Calculated properties

We ran r²SCAN on Au substituting for Ru in La5Ru2 [P-1] (1 in 8) and found that its cell parameter a is 6.848 Å, its unit-cell edge length b is 7.350 Å, its length of lattice vector c is 9.158 Å, its average nearest-neighbor distance at the 7-coordinate dopant site is 3.154 Å and its relative change in volume per atom is 1.430 %.